Computed values

crystal & space group & system & theory & remark & result \\
\hline
O vacancy with added H near the amorphous Al2O3/amorphous InGaZnO4 interface & - & 5.1 Å into the amorphous Al2O3 from interface 1 & r2SCAN & one site in one model; a nearby site is lower; a lower state of another sort isn't counted; a lower structure may be missing; the passivant doesn't stay bonded at the defect; not checked against measurements & reaction energy for defect passivation using H2 molecules as source or sink of atoms, Fermi level at the middle of the amorphous InGaZnO4 band gap (exothermic negative) -1.87 eV \\
nitrogen incorporated in place of oxygen in an amorphous oxide of In, Ga and Zn in the atomic ratio 2:2:1 & - & at an O site originally bonded to Ga at 1.89 Å, In at 2.08 Å, In at 2.09 Å, Fermi level at the conduction band minimum, against ½N2 and ½O2 & HSE06 & a learned potential made the glass; not checked against measurements, and a related check on crystals missed; one site in one model & energy required to form the defect in charge state +1 4.55 eV; energy required to form the defect in charge state -1 3.39 eV \\
near-interface Si dangling bond with three O back-bonds at SiO2/Si-strained Si0.75Ge0.25(001) & - & 3.6 Å into the amorphous SiO2 from interface 2, total charge 0, reaction: Si• + H2 → Si-H + H & HSE06 & one path at one site in one model; the products have a lower arrangement; this method missed its lab check & activation energy for the reverse reaction, Ea,r 0.16 eV; energy of the final state relative to the initial state 0.31 eV \\
hydroxylated wurtzite ZnO(0001), with 5.6 bridging OH per nm², after adsorbing 0.9 HF per nm² & - & reaction HF(g) → HF(surface, split or whole), 1.08 nm² cell & HSE06//r²SCAN+rVV10 & not checked against measurements; a rebuilt layer, which a real surface needn't reach; the polar slab has an unscreened field & mean differential reaction energy over the range from zero to this coverage -1.66 eV \\
beta-Ga2O3 & C2/m, no. 12 & Cr replacing Ga, on the Ga site with 6 O neighbours at a mean 2.00 Å, net spin 1 μB at charge +2 and 2 μB at charge +1, in a metastable form at charge +2 & HSE06 & may be a broken-symmetry spin state; such energies were too low in their lab check & vertical optical emission energy, conduction band to defect, charge +2 before capture 2.65 eV \\
reaction ZrI4* + SiCl3* → ZrI3* + SiCl3I* on Si-terminated ZrSi2(021) (axes c < a < b) & - & - & harmonic transition-state theory on RPBE//rev-vdW-DF2 & close to its periodic image, so may depend on the cell's size & log10 of the forward rate constant in s⁻¹ at 200 °C, per site at unit coverages -3.7; log10 of the forward rate constant in s⁻¹ at 300 °C, per site at unit coverages -1.2; log10 of the forward rate constant in s⁻¹ at 400 °C, per site at unit coverages 0.7 \\
a-InGaZnO4 slab with a surface OH concentration of 6.9 per nm² & - & reaction O-H* + SiHCl3 → O-SiHCl2* + HCl (first ligand exchange), 1.16 nm² cell & RPBE//r²SCAN+rVV10 & not checked against measurements; includes a rearrangement of the surface; one patch of a glass that a learned potential made; other bonds change too & E_ads before reaction (negative = bound) 0.66 eV \\
tetragonal P4mm PbTiO3(001) ferroelectric capacitor with Pt(001) electrodes under short-circuit boundary conditions & - & 16 cation planes thick, ending in TiO2 below and PbO above, fcc Pt strained to fit the film, abrupt single-domain model & r²SCAN+rVV10 & not checked against measurements; a band edge is near the Fermi level in r2SCAN+rVV10, so carriers may spill into the film & up-minus-down polarization difference in n-type SBH, averaged over both electrodes 0.33 eV \\
reaction Ni(iPr-amd)2(g) + 4 SiH3Cl(g) → NiSi2(s) + 2 CH3CH(CH3)NCCH2(g) + 2 SiCl2(g) + 2 CH3CN(g) + C2H2(g) + 10 H2(g) & - & iPr-amd: N,N'-diisopropylacetamidinate & ωB97M-V with measured sublimation enthalpies and rev-vdW-DF2's formation energy of the solid & this method missed its lab check & 298 K reaction enthalpy 8.95 eV \\
the aqueous cleavage of the Si-N bond of Si(OH)2F-NHSiH3 (a cluster model of silicon nitride) by F⁻ & - & 3 further explicit waters, etchant at 1 mol/L, associative path & DLPNO-CCSD(T)/CBS//B3LYP-D4 plus ωB97M-V/SMD solvation & this method missed its lab check & ΔG of the reactant complex vs. separated reactants (25 °C) 18.1 kJ mol⁻¹; Gibbs energy of activation Δ‡G for TS1 measured from the isolated reactants (formation of the Si-F bond, 25 °C) 28.0 kJ mol⁻¹; free energy of intermediate 1 (adduct) at 25 °C with respect to the separated reactants 0.2 kJ mol⁻¹; G_rel of the 2nd TS (H transfer, 25 °C, reference: reactants at infinite separation) 62.0 kJ mol⁻¹; G_rel of intermediate 2 (adduct, 25 °C, reference: reactants at infinite separation) 54.6 kJ mol⁻¹; relative free energy ΔG of the adduct INT3 at 25 °C with the separated reactants as reference 33.4 kJ mol⁻¹ \\
sinoite (Si2ON2) & - & Fe replacing Si & DD-RSH-CAM & less sure for a partly filled d or f shell; a charge may not be stable; the carriers may be the host's own; the host's gap may be too wide; this method missed its lab check & charge-state transition level (-4/-2) referenced to the VBM 8.04 eV; charge-state transition level (-4/-2) under the CBM 0.07 eV \\
molecular N2 interstitial defect in a-In2O3 & - & at a site beside a void where it rests at charge 0 as an N2 molecule, with N bonded to no metal, and N bonded to no metal, Fermi level at the conduction band minimum, against N2 gas & HISS & a learned potential made the glass; not checked against measurements; without dispersion; one site in one model & energy required to form the defect in charge state 0 1.49 eV \\